{"formula": "SrSe", "sg": "P6_3/mmc", "xc": "r²SCAN+rVV10 shifted to the HSE06 gap", "no(589 nm)": 2.25, "index of refraction along c at a wavelength of 589 nm": 2.29, "lab value": "SrSe (Fm-3m): refractive index 2.22 (at 589 nm)"}
{"formula": "C11H16N2O4S", "sg": "P2_1", "xc": "r²SCAN+rVV10 shifted to the HSE06 gap", "refractive index n at 13° from [100] (λ = 589 nm)": 1.72, "refractive index for 589 nm light polarised parallel to the b-axis": 1.73, "refractive index (589 nm, 27° from c)": 1.82}
{"formula": "Os2OCl8", "sg": "C2/m", "xc": "r²SCAN+rVV10 shifted to the HSE06 gap", "refractive index n at 29° from [100] (λ = 589 nm)": 2.64, "refractive index for 589 nm light polarised parallel to the b-axis": 2.96, "refractive index (589 nm, 36° from c)": 3.71}
{"formula": "TiCaTeO6", "sg": "P-31c", "xc": "r²SCAN shifted to the HSE06 gap", "no(589 nm)": 2.03, "index of refraction along c at a wavelength of 589 nm": 1.89}